Simulation summary

the La-Tl-Zn compound La3Tl2Zn (P-3m1, no. 164) was studied in LDA (remark: doubtful: it includes the strain energy of another functional's geometry), where its energy of mixing ΔE_mix (reference states: LaTl and LaZn, both in space group Pm-3m) equals 28.25 meV per atom.